Calculated properties

According to r²SCAN, Zr3Co2AuAl3 (P-62m, hexagonal) has a ħω_p (intraband, unscreened) of 2.22 eV, a lowest principal unscreened plasma frequency of 0.60 eV, an energy of the lowest-lying plasmon of 16.10 eV, a solar absorptivity of the opaque material of 42 %, a visible transmittance T_vis at a film thickness of 10 nm of 16 % and a hyperbolic bandwidth of 0.15 eV.
According to r²SCAN, PrRuSi (P4/nmm, tetragonal) has a reflectance at 450 nm of 46 %, a reflectance at 550 nm of 48 %, a reflectance at 633 nm of 41 % and a reflectance at 650 nm of 41 %.
At the r2SCAN+rVV10 shifted to the HSE06 gap level, K4Y3ScS8 (R-3m, rhombohedral) shows an index of refraction at 589 nm for light polarized perpendicular to the c-axis of 2.33 and an index of refraction for c-polarized light (589 nm) of 2.19.
At the r²SCAN level, MgPtIn5 (P4/mmm, tetragonal) shows a ħω_p of 6.69 eV, a √⟨v_F²⟩ of 10.2 ×10⁵ m/s, a product of resistivity and mean free path of 12.0 ×10⁻¹⁶ Ω m², a lowest Drude plasma frequency of 6.34 eV, a largest principal value of ωp of 6.85 eV and a resistivity scaling figure of merit ρλ for the best axis of 11.7 ×10⁻¹⁶ Ω m².
According to r²SCAN, WFe2Pt (I-4m2, tetragonal) has a wavelength of the reflectance dip of 720 nm and a dip reflectivity R_dip of 54 %.
At the r²SCAN level, Ba2(CN2)F2 (P-3m1, trigonal) shows a Ba-site Vzz of 6.52 ×10²¹ V/m², a (Vxx − Vyy)/Vzz at the Ba site of 0.00, a magnitude of the Ba quadrupole coupling constant of 37.2 MHz, a highest nuclear quadrupole resonance frequency of barium of 18.6 MHz, a C-site Vzz of -4.04 ×10²¹ V/m² and a (Vxx − Vyy)/Vzz at the C site of 0.00.
At the r²SCAN level, ThCr2Si2-type ScCo2Si2 shows a Sc-site Vzz of -0.98 ×10²¹ V/m², a (Vxx − Vyy)/Vzz at the Sc site of 0.00, a magnitude of the Sc quadrupole coupling constant of 5.21 MHz, a highest nuclear quadrupole resonance frequency of scandium of 1.12 MHz, a Co-site Vzz of -1.65 ×10²¹ V/m² and a (Vxx − Vyy)/Vzz at the Co site of 0.00.
According to r²SCAN, Sc4Zr2Sn3C3 (C2/c, monoclinic) has a ρ × λ (worst axis) of 104 ×10⁻¹⁶ Ω m².
At the r²SCAN level, BaPdPtO6 (P312, trigonal) shows a ratio of bulk modulus to shear modulus of 2.75, a speed of sound (longitudinal) of 4.63 km s⁻¹, a vt of 2.29 km s⁻¹, a vm of 2.57 km s⁻¹, a Debye temperature of 309 K and a lower limit of lattice thermal conductivity of 0.84 W m⁻¹ K⁻¹.
At the r²SCAN level, Sr3Pt4In2 (C2/m, monoclinic) shows an In-site Vzz of 19.0 ×10²¹ V/m², a (Vxx − Vyy)/Vzz at the In site of 0.23, a magnitude of the In quadrupole coupling constant of 356 MHz and a highest nuclear quadrupole resonance frequency of indium of 59.0 MHz.
At the HSE06 level, Ba2ScInS5 (Cmc21, orthorhombic) shows a calculated minimum vertical gap between the valence and conduction bands of 2.92 eV and a calculated SOC-corrected band gap of 2.80 eV.
At the r²SCAN level, Ni3Pd2Ga8 (Cmmm, orthorhombic) shows a ρ × λ (worst axis) of 13.1 ×10⁻¹⁶ Ω m².
At the r2SCAN+rVV10 level, BaCu2AlSe4 (I222, orthorhombic) shows a Se-site Vzz of -18.9 ×10²¹ V/m² and a (Vxx − Vyy)/Vzz at the Se site of 0.66.
According to r2SCAN shifted to the HSE06 gap, CsLuNb6Cl18 (P-31c, trigonal) has a long-wavelength index of refraction of 2.49, a high-frequency dielectric constant ε∞ of 6.20, a 589 nm refractive index of 1.97, a Δn(λ → ∞) of 0.041, a refractive-index anisotropy at 589 nm of 0.009 and a direct absorption edge (α = 1 μm⁻¹) of 1.46 eV.
At the r²SCAN level, MgPdZn6 (C2/m, monoclinic) shows a Bader volume averaged over Mg sites of 5.9 Å^3, a Bader volume averaged over Pd sites of 20.2 Å^3 and a Bader volume averaged over Zn sites of 16.0 Å^3.
At the r²SCAN level, Sr2Mg6Zn3 (P-62m) shows an absorptive part of the interband relative permittivity at 3 eV of 5.7 and an absorptive part of the interband relative permittivity at 5 eV of 2.0.
According to r²SCAN, Mo2Ni6Ir (Fmmm) has a real part of the dielectric constant at a wavelength of 633 nm of -4.8 and an imaginary part of the dielectric function at 633 nm of 33.
According to r2SCAN+rVV10, Y8GeTe3S3 (R-3m, rhombohedral) has an average interband ε₂ between 800 and 2500 nm of 18.
At the HSE06 level, DyFe3(BO3)4 (P3121, trigonal) (remark: 4f moments left out) shows a magnitude of the largest Fe magnetic moment within atomic spheres of 4.08 Bohr magnetons. When it is measured, the ordered moment is 4.5 μB (P3_121, for Fe, 1.5 K, neutron diffraction).
According to r²SCAN, Eu2YTaO7 (Cmcm, orthorhombic) has a europium site moment of 5.93 Bohr magnetons.
According to r2SCAN+rVV10, C2H8CoMoN2O4 (P21/c, monoclinic) has a Bader volume averaged over N sites of 12.2 Å^3, a Bader volume averaged over H sites of 4.8 Å^3, a Bader volume averaged over Co sites of 9.1 Å^3, a Bader volume averaged over Mo sites of 11.2 Å^3, a Bader volume averaged over C sites of 7.5 Å^3 and a Bader volume averaged over O sites of 16.3 Å^3.
According to r²SCAN, Ti5In (P-62m) (remark: metallic, and in good metals electrons carry most of the heat) has a ratio of bulk modulus to shear modulus of 2.20, a speed of sound (longitudinal) of 5.68 km s⁻¹, a vt of 3.02 km s⁻¹, a vm of 3.38 km s⁻¹, a Debye temperature of 384 K and a lower limit of lattice thermal conductivity of 0.95 W m⁻¹ K⁻¹.
At the r²SCAN level, TaNb6Bi (Pm-3) shows a Ta-site Vzz of 0.00 ×10²¹ V/m², a Nb-site Vzz of -11.9 ×10²¹ V/m², a (Vxx − Vyy)/Vzz at the Nb site of 0.29, a magnitude of the Nb quadrupole coupling constant of 92.0 MHz, a highest nuclear quadrupole resonance frequency of niobium of 15.2 MHz and a Bi-site Vzz of 0.00 ×10²¹ V/m².
According to r²SCAN, SrCu2GeSe4 (I222, orthorhombic) has a magnitude of the Cu quadrupole coupling constant of 40.6 MHz, a highest nuclear quadrupole resonance frequency of copper of 20.4 MHz, a Ge-site Vzz of 0.45 ×10²¹ V/m², a (Vxx − Vyy)/Vzz at the Ge site of 0.31, a magnitude of the Ge quadrupole coupling constant of 2.12 MHz and a highest nuclear quadrupole resonance frequency of germanium of 0.350 MHz.